Simulation summary

Calculations on Ga substituting for Pt (next to 4 Au and 8 Pt) in CrPt6Au in P4/mmm (1 in 24) with r2SCAN+rVV10 yield a ΔE_sub of -1.1 eV.